DFT results

* yttrium manganese cobalt germanide (Y2MnCo3Ge4) (space group No. 115): DFT (r2SCAN) volume 16.3 Å³/atom
* Sr-Ni-Pd-Sn compound Sr2Ni3PdSn4 (space group No. 115): DFT (r2SCAN) volume 21.3 Å³/atom